Simulation summary

crystal	space group	system	theory	result
Ta2I	C2/m, #12	-	PBEsol	density of states within about 0.2 eV of the Fermi level 0.907 states/eV per atom; mean Fermi velocity 3.614 10⁵ m/s; shear modulus (Hill average) 58.85 GPa; Young's modulus (Hill average) 150.4 GPa; Poisson's ratio (Hill average) 0.278; longitudinal speed of sound in a polycrystal 3.800 km/s
zinc-blende GaP	F-43m, #216	biaxially strained by +2% in the (110) plane	PET-OMAD-S (machine-learned potential)	energy relative to the unstrained cell 8.209 meV/atom; mean in-plane stress, positive in tension 3.196 GPa
Nb3CN2	Amm2, #38	-	PBEsol	calculated band gap 0.00 eV
GdNi8As2P3	Pmmn	-	PBE+U	formation energy -0.54 eV/atom